First-principles data

the reaction Ru(C2H5)Cp(CO)2* + O* → Ru(cyclo[CCHCHCHCH])(C2H5)(CO)2* + OH* on Ru(0001) was studied in rev-vdW-DF2 (remark: this method puts whole depositions too far uphill; a ligand is bound by another atom than usual), where its ΔE of reaction with adsorbates at infinite separation equals -0.89 eV.
Within rev-vdW-DF2, the Langmuir–Hinshelwood step N(CH₃)₂* + H₂O* → HN(CH₃)₂* + OH* on Mo(111) (remark: not checked against measurements) is found to have a ΔE of reaction with adsorbates at infinite separation of -0.45 eV.